Task: estimate the DFT (LDA) result for In3Ni3Rh3ScY2 (#44) (remark: doubtful: it includes the strain energy of another functional's geometry).
Answer: enthalpy of mixing ΔH_mix from the F-43m end members ScRhNiIn and YRhNiIn 1.010 meV/atom